Calculated properties

With DFT (PBEsol), we obtain for F6 Li1 Ru1 [P312, no. 149] (+3% isotropic strain within the (11-20) plane) a calculated bandgap energy of 1.03 eV.